According to HISS, the (001) surface of Ag8Sn (I4/mmm) (4.1 Å film) has a calculated electronic band gap of 0.00 eV.
According to HSEsol, the (001) surface of Ni2Cu (C2/c) (10.1 Å film) has a calculated electronic band gap of 0.00 eV.
According to HSE, the intermetallic Mo3IrPt2(100) surface (P2/m, monoclinic) (14.6-Å-thick slab) has a calculated electronic band gap of 0.00 eV.
According to HSE12s, Sn3Se4 (tin selenide) (R-3m, rhombohedral) has a calculated electronic band gap of 0.00 eV.